First-principles data

## zincblende boron nitride, substitutional magnesium on the boron site (Mg$_{B}$), overall spin moment 2 μB when the defect charge is +1, 1 μB when it is 0
HISS results
remark: from an extrapolated curve; such values missed their lab check
lattice relaxation energy in charge state +1, starting from the relaxed structure of charge state 0: 0.45 eV
Huang–Rhys factor on the q = +1 potential energy surface, starting from the q = 0 structure: 4.4

## Si(100)-(2×1), with one F on each dimer atom, Sn atom (in C6H18N3Sn; bonded to 3 N, and to F of the surface) of reacted Sn(NMe2)4 (split into C6H18FN3Sn (with F from the slab, with no bond to the surface) and C2H6N (on Si)), coverage 0.85 per nm²
PBEsol ΔSCF on r2SCAN+rVV10 geometries results
remark: not checked against measurements; other products may be lower
core-level Sn 3d5/2 binding-energy shift relative to Sn bonded to 4 N in gaseous Sn(NMe2)4: 1.00 eV

## NbSi2 [P6222], free-standing 0.82 nm diameter [10-10] nanowire, 30 atoms per repeat, as Nb10Si20
DFT-r2SCAN results
remark: not checked against measurements; magnetic here, unlike the bulk, perhaps spuriously
formation energy per atom relative to the parent bulk crystal at 0 K: 0.903 eV/atom
excess energy normalized by the nominal surface area at 0 K: 2.02 J m-2

## hafnium orthosilicate [I4$_1$/amd], defect pair of substitutional aluminum on the silicon site and a silicon-on-hafnium antisite defect (Al$_{Si}$–Si$_{Hf}$), 0 charge state, S = 1/2, symmetry close to C1
DD-PBE0 on HSE06 geometries results
remark: a lower, rearranged state exists
net spin magnetization summed over all Al sites: 0.00 electrons
net spin magnetization summed over all Hf sites: 0.00 electrons
net spin magnetization summed over all O sites: 1.02 electrons
net spin magnetization summed over all Si sites: -0.01 electrons